Computed values

Q: What does DFT (PBEsol) give for BaMg2 [P63/mmc]?
A: The DOS within ~0.4 eV of E_F is 0.847 states/eV per atom.

Q: What does DFT (PBE) give for tantalum titanium carbide (Ta₇TiC₈) [Pmmm] (+1.6% (001) biaxial strain)?
A: The DOS within ~0.4 eV of E_F is 0.320 states/eV per atom, the strain energy E_s is 11.46 meV/atom and the average in-plane stress (σ_xx + σ_yy)/2 (tensile > 0) is 10.16 GPa.

Task: estimate the WC result for intermetallic TlCd [Pmma] (lattice fixed to that of MgCd).
Answer: DOS within ~0.4 eV of E_F 0.348 states/eV per atom

Task: estimate the DFT (PBE) result for tin titanium oxide (SnTi₂O₆) [C2] (+1.5% (001) biaxial strain).
Answer: mean atomic volume 21 Å³/atom

Task: estimate the PET-OMat-S (machine-learned potential) result for iron palladium nickel boride (Fe₂PdNiB₂) [Fmm2].
Answer: mean atomic volume 10 Å³/atom

Q: What does WC give for Na₂FBr [P4/mmm]?
A: The calculated E_gap is 4.6 eV.

Q: What does DFT (PBE) give for niobium tungsten titanium oxide (NbWTi₂O₈) [Pm] (+3.6% (100) biaxial strain)?
A: The DOS within ~0.4 eV of E_F is 0.511 states/eV per atom.

Task: estimate the DFT (PBEsol) result for Zn₃Cd₂SeTe₄ [R3m].
Answer: mean atomic volume 29 Å³/atom